Computed values

Task: estimate the r2SCAN+rVV10 result for a surface Zr atom (bonded to 6 O, and to Cl of the adsorbate; 1.3 Å below the adsorbate-free surface's top heavy atom; one of 4 alike) beside reacted Si2Cl6 (split into Cl4Si2 (on O and Zr) and 2 × Cl (on Zr)) on bare monoclinic ZrO2(-111) (coverage 0.75 per nm²) (remark: other products may be lower).
Answer: shortest bond length Zr-O 2.07 Å, longest bond length Zr-O 2.23 Å and bond length Zr-Cl (to the adsorbate) 2.54 Å